DFT results

Within DFT-PBE, TiO2 (P-3m1) is found to have a mass density of 3.06 g/cc, an energy relative to the most stable decomposition products of 149 meV atom⁻¹ and a cohesion energy of 6.75 eV per atom. Experiment gives TiO2 (phase not stated) a cohesive energy of 6.62 eV per atom. Experiment gives TiO2 (α) a density of 4.14 g/cm³. Tl2AgBSe4 (Cm) was studied in r²SCAN+rVV10, where its magnetic moment equals 0.0 μ_B/atom. Within r²SCAN+rVV10, rock-salt rubidium fluoride (No. 225) is found to have a mass density of 3.98 g/cc and a cohesion energy of 3.78 eV per atom. Experimentally, it has a density of 3.843 g/cm³ (rock salt, 300 K, X-ray density) and a cohesive energy of 169.8 kcal/mol. CsAgFeTe2 (No. 119) was studied in r²SCAN+rVV10, where its magnetic moment equals 0.0 μ_B/atom. Tl2AgAuTe4 (No. 121) was studied in HSEsol, where its theoretical direct gap Eg^dir equals 0.72 eV, its mass density equals 8.44 g/cc and its energy relative to the most stable decomposition products equals 138 meV atom⁻¹. CaSnO3 (calcium metastannate) (No. 148) was studied in DFT (r2SCAN), where its magnetic moment equals 0.0 μ_B/atom. Within DFT (r2SCAN), LiLaMgIrO6 (No. 146) (remark: the magnetic order is undecided) is found to have a magnetic moment of 0.0 μ_B/atom. CsCdI3 (caesium cadmium triiodide) (No. 62) was studied in DFT (r2SCAN), where its formation energy equals -1.1 eV per atom.